Sr2Sc4SO7 [C2/m] was studied in MACE-MPA-0 (machine-learned potential), where its formation energy per atom equals -3.26 eV per atom.

Mg2Mo3O8 [P63mc] was studied in r²SCAN+rVV10 (remark: doubtful: it includes the strain energy of another functional's geometry), where its formation energy per atom equals -2.42 eV per atom.

BaZn2AlGe [I4mm] was studied in HSE (remark: doubtful: it includes the strain energy of another functional's geometry), where its formation energy per atom equals -0.35 eV per atom.

Mg2Pt6B [Fm-3m, no. 225] was studied in LAK (remark: doubtful: it includes the strain energy of another functional's geometry), where its formation energy per atom equals -0.67 eV per atom.

Hf5TaFe4 [P4/mmm, no. 123] was studied in SOGGA (remark: doubtful: it includes the strain energy of another functional's geometry), where its formation energy per atom equals -0.25 eV per atom.

Within r²SCAN, Hg2Zn3Se4Te [R3m, no. 160] is found to have a formation energy per atom of -0.52 eV per atom.

Y2Ag2MgGa2 [C2/m, no. 12] was studied in HSE, where its formation energy per atom equals -0.44 eV per atom.

Within r²SCAN+D3(BJ), CaSe2O5 [C2/c, no. 15] is found to have a formation energy per atom of -1.59 eV per atom.

BaAu2GaGe [I-4m2] was studied in HSE, where its formation energy per atom equals -0.50 eV per atom.

LaPdSn [P-62m, no. 189] was studied in PET-OMat-S (machine-learned potential), where its formation energy per atom equals -0.94 eV per atom.

PbNbF6 [Fm-3m] was studied in r²SCAN, where its formation energy per atom equals -2.91 eV per atom.

Within GGA-PBEsol, CoPt3 [Pmmm] is found to have a formation energy per atom of -0.03 eV per atom.